Simulation summary

DFT (r2SCAN) run on Al2O3 [R-3c], cleavage through a sheet of interstitial H in the (01-12) plane, corundum-type structure, 2.05 H per nm² or 1 per 2 primitive cells of the plane, neutral cell, cut between atomic planes 1.35 Å apart, with O outermost on both sides, with H on the relaxed surface after cleaving (remark: may depend on the slab's thickness; may be a surface state) finished: ionization energy from the highest occupied level of the H-containing surface = 3.78 eV